formula & space group & case & method & remark & result & measured \\
\hline
monoclinic Mo$_2$Ta$_2$SSe$_6$I & Pm & closely spaced dopants & r²SCAN+D3(BJ) & - & closest separation of the I atom pair 3.387 angstrom & - \\
hexagonal Al$_2$Sc & P6$_3$/mmc & (10$\bar{1}$0) facet, 13.8 Å thick & optB88-vdW & - & E$_{vac}$ − E$_F$ 3.73 eV & - \\
orthorhombic Al$_2$NiLu & Cmcm & (001) facet, 13.5 Å thick & v2-sregTM & - & DOS within ~0.2 eV of E$_F$ 0.548 states/eV per atom & - \\
PtCuAl & F-43m & (110) surface, 6.1 Å film & HSE06 & - & DOS within ~0.2 eV of E$_F$ 0.251 states/eV per atom & - \\
tetragonal VSc$_2$O$_5$ & I$\bar{4}$ & Ga$_{\mathrm{V}}$ center (4-fold site), 1 out of 5 & r²SCAN & - & net spin magnetization integrated over the cell 3 μ_B; max. atomic spin moment m$_s$ 0.635 μ_B & - \\
MgCN2 & R-3m & Pb substituting for Mg, 12.5% Pb & HSE06 & - & calculated largest gap near E$_F$ 3.818 eV; calculated gap between the highest occupied and lowest unoccupied levels 3.818 eV & - \\
orthorhombic ZnCaO$_2$ & Pnma & (001) facet, 10.7 Å thick & r²SCAN+D3(BJ)-ATM & - & CBM depth below vacuum 3.80 eV & - \\
YHBrI & - & V$_{\mathrm{Br}}^{0}$ center in a sheet, 36-atom host supercell & r²SCAN+rVV10 & doubtful & ionization energy 4.35 eV & - \\
zeta-Sn$_3$Cu$_{10}$ & P6$_3$/m & Mn$_{\mathrm{Cu}}$ center (site 1 of 4), 1 out of 20 & r²SCAN+rVV10 & - & DOS within ~0.4 eV of E$_F$ 0.235 states/eV per atom; DOS spin polarization near E$_F$ -10.02 %; net spin magnetization integrated over the cell 4.088 μ_B; max. atomic spin moment m$_s$ 4.053 μ_B & - \\
monoclinic potassium dichloroiodate (KICl$_2$) & C2/c & (001) facet, 8.7 Å thick & r²SCAN+D3(BJ)-ATM+SOC & - & surface energy 0.13 J/m2 & - \\
Ga3AlAs4 & R3m & - & HSE06 & - & calculated largest gap near E$_F$ 1.544 eV; calculated gap between the highest occupied and lowest unoccupied levels 1.544 eV & Ga0.75Al0.25As (alloy, F-43m): band gap 1.81 eV (film, 300 K, direct, reflectivity) \\
triniobium octabromide (Nb$_3$Br$_8$) & - & V$_{\mathrm{Br}}^{0}$ center (site 3 of 4) in a sheet, 33-atom host supercell & rev-vdW-DF2 & doubtful & E$_{vac}$ − E$_F$ 4.64 eV & - \\
V5B2Ge & I4/mcm & neutral V vacancy (14-fold site), 32-atom cell & r²SCAN & - & DOS within ~0.4 eV of E$_F$ 0.484 states/eV per atom & - \\
triclinic Bi$_2$MgF$_{12}$ & P$\bar{1}$ & O$_{\mathrm{F}}$ center (site 4 of 6), 1 out of 24 & r²SCAN+D3(BJ)-ATM & - & substitution energy E$_{sub}$ 3.51 eV & - \\
trigonal Pb$_2$BaS$_3$ & P$\bar{3}$m1 & - & N12 & doubtful: it includes the strain energy of another functional's geometry & E$_f$ -0.93 eV/atom & - \\
monoclinic CrCaF$_5$ & C2/m & - & PBEsol+DMFT & - & long-time d-shell moment in the paramagnet (maximum over sites) 2.930 μ_B; largest instantaneous d-shell moment m$_{inst}$ 3.011 μ_B & - \\
K6MnTe4 & P63mc & Fe substituting for Mn, 1 in 4 & r²SCAN & - & a 10.96 angstrom; c 8.401 angstrom; mean dopant–neighbour distance over the 4 closest atoms 2.726 angstrom; atomic volume change ΔΩ/Ω$_0$ -0.391 % & - \\
tetragonal Pd$_2$Mo & I4/mmm & V$_{\mathrm{Pd}}^{0}$ center, palladium-rich, 27 atoms/cell & HSE06 & doubtful: it includes the strain energy of another functional's geometry & defect formation energy 2.33 eV & - \\
Cs2UBr6 & Fm-3m & (111) surface, 6.4 Å film & rMS-RPBEl & - & max. atomic spin moment m$_s$ 2.050 μ_B & - \\
CeOsSi3 & I4mm & - & PBEsol & - & DOS within ~0.4 eV of E$_F$ 1.579 states/eV per atom & - \\
monoclinic Ga$_5$In$_2$PAs$_6$ & Cm & Si$_{\mathrm{As}}$ center (site 1 of 6), 1 out of 18 & optPBE-vdW & doubtful: it includes the strain energy of another functional's geometry & substitution energy E$_{sub}$ 1.15 eV & - \\
MgCdZn2S4 & P3m1 & In substituting for Cd, 1 in 4 & AM05 & doubtful: it includes the strain energy of another functional's geometry & substitution energy E$_{sub}$ 1.17 eV & - \\
BaNiSi & P4/nmm & (100) surface, 8.0 Å film & r²SCAN & - & E$_{vac}$ − E$_F$ 2.75 eV & - \\
trigonal InSiTe$_3$ & P$\bar{3}$1m & Rh$_{\mathrm{Te}}$ center, 5.56% Rh doping & rVV10 & - & calculated largest gap near E$_F$ 0.256 eV; calculated gap between the highest occupied and lowest unoccupied levels 0.000 eV & - \\
trigonal SnAlBaH & P3m1 & (11$\bar{2}$0) facet, 11.4 Å thick & HSE06 & - & calculated direct gap E$_g$,dir 1.018 eV & - \\
trigonal Al$_3$Ni$_2$Pt & P$\bar{3}$m1 & - & HSE06 & - & DOS within ~0.4 eV of E$_F$ 0.301 states/eV per atom & - \\
trigonal SnSrP$_2$O$_8$ & P$\bar{3}$ & Cu$_{\mathrm{i}}^{0}$ center, 36-atom host supercell & optB86b-vdW & doubtful & calculated largest gap near E$_F$ 1.598 eV & undoped SnSrP2O8 (phase not stated): optical gap 3.76 eV (UV absorption edge, UV-Vis absorption) \\
cubic AgAuMg$_2$ & Fm$\bar{3}$m & (110) facet, 9.2 Å thick & r²SCAN & - & calculated band gap 0.00 eV & - \\
monoclinic ordered NaCl$_{0.8}$Br$_{0.2}$ & C2/m & (110) facet, 3.8 Å thick & HSE06 & - & calculated direct gap E$_g$,dir 5.322 eV & - \\
monoclinic V$_2$MgSe$_4$ & C2/m & (010) facet, 5.1 Å thick & PBEsol & - & DOS within ~0.2 eV of E$_F$ 0.365 states/eV per atom; DOS spin polarization near E$_F$ 43.69 %; max. atomic spin moment m$_s$ 1.677 μ_B & - \\
tetragonal Zn$_4$Zr$_3$Se & I4/mcm & S$_{\mathrm{Se}}$ center, 1 out of 4 & SevenNet-l3i5 (machine-learned potential) & - & substitution energy E$_{sub}$ -0.60 eV & - \\
tetragonal SnAu$_4$Y & P4/mmm & (110) facet, 10.3 Å thick & r²SCAN & - & E$_{vac}$ − E$_F$ 4.07 eV & - \\